Crystal; Symmetry; Functional; Result
WScSr₂O₆; R-3; r2SCAN+U; Curie Weiss temperature -3.7 K
AlIr₂Mg₃Y₃; P-62m; r²SCAN; "mean Bader basin volume (Y) 16.6 Å³; mean Bader basin volume (Mg) 7.2 Å³; mean Bader basin volume (Ir) 39.2 Å³; mean Bader basin volume (Al) 42.9 Å³"
NpBa₂O₃N; Immm; r²SCAN; sizes of spin moments (with spin-orbit coupling, Np) 1.78 μB
AuPd₉Nb₂; P4/mmm; r²SCAN; "mean Bader basin volume (Nb) 12.7 Å³; mean Bader basin volume (Pd) 15.7 Å³; mean Bader basin volume (Au) 18.0 Å³"
ZnMnTa; R-3m; r²SCAN; volume 14 Å³/atom
HfPt9Ga2; P4/mmm; r²SCAN; "permittivity at 633 nm (ε1) 17; permittivity at 633 nm (ε2) 32"
CoFeZrSi₂; I-4m2; r²SCAN; formation energy -0.6 eV/atom
W₁₄TaTi; Cmmm; r²SCAN; "states at Fermi level with spin-orbit coupling 0.34 per eV per atom; cohesive energy with spin-orbit coupling 7.46 eV/atom"